Calculated properties

* AgGePSe (R3m): HSE06 calculated Eg 0.0 eV